First-principles data

At the a mean-field microkinetic model on rev-vdW-DF2 (worse than guessing on published processes) level, thermal ALD of Mo on Mo(110) using Mo(C₆H₆)₂ and H₂O₂ (doses: 10 Pa for 2 s then 100 Pa for 10 s, with 5 s purges) (remark: this model missed its lab check; the model has no sink for the precursor's carbon, so any that stays limits growth; saturation is unsure, as dense layers rebuild the surface; no growth of Mo, with solid MoO2 favoured; that may be false, as this functional puts deposition too far uphill; the lack of growth may be false, as a ligand can't leave in the model) shows a net Mo deposition per ALD cycle at 100 °C of 0.00 atoms/nm², a net Mo deposition per ALD cycle at 200 °C of 0.00 atoms/nm² and a net Mo deposition per ALD cycle at 300 °C of 0.00 atoms/nm².
At the a mean-field microkinetic model on RPBE//rev-vdW-DF2 (worse than guessing on published processes) level, thermal atomic layer deposition of Mo₃Si from MoCl₅ followed by Si₃H₈ on the Si-terminated Mo₃Si(110) surface (doses: 10 Pa for 2 s then 100 Pa for 10 s, with 5 s purges) (remark: this model missed its lab check; some by-products' volatility is assumed; etching; that may be false, as this functional puts deposition too far uphill; the amount may depend on the film's assumed reach) shows a net Mo deposition per ALD cycle at 200 °C of -1.1 atoms/nm², a net Si deposition per ALD cycle at 200 °C of -0.14 atoms/nm², a net Mo deposition per ALD cycle at 300 °C of -11 atoms/nm², a net Si deposition per ALD cycle at 300 °C of -3.8 atoms/nm², a net Mo deposition per ALD cycle at 400 °C of -11 atoms/nm² and a net Si deposition per ALD cycle at 400 °C of -3.8 atoms/nm².
According to a mean-field microkinetic model on RPBE//rev-vdW-DF2 (worse than guessing on published processes), the three-pulse thermal ALD process for MoSi₂ with Mo(PF₃)₆ first, SiHCl₃ second and H₂ third on Si-terminated tetragonal MoSi₂(112) (doses: 10 Pa for 2 s then 100 Pa for 10 s then 100 Pa for 10 s, with 5 s purges) (remark: this model missed its lab check; no growth of MoSi2; that may be false, as this functional puts deposition too far uphill) has a net Mo deposition per ALD cycle at 400 °C of 0.00 atoms/nm² and a net Si deposition per ALD cycle at 400 °C of 0.00 atoms/nm².